Computed values

Task: estimate the r²SCAN+SOC result for the neutral nitrogen interstitial in Ag₂CaGa₂ in P4/nmm (30-atom supercell, referenced to the pure elements) (remark: doubtful: it includes the strain energy of another functional's geometry).
Answer: energy of formation 0.4 eV

Q: What does PET-MAD-S 1.6 (machine-learned potential) give for I₂PSbSr₄ in P2/m?
A: The bulk modulus is 27 GPa.

Q: What does HISS give for a nanosheet of Re₂SSeTe₂ in P1̄ (3 monolayers)?
A: The EA is 4.0 eV.

Task: estimate the HSEsol result for the neutral nitrogen interstitial in Co₂HfNiSi₅ in P3m1 (36-atom simulation cell).
Answer: near-Fermi-level density of states (DOS, window half-width ≈ 0.4 eV) 0.288 states/eV per atom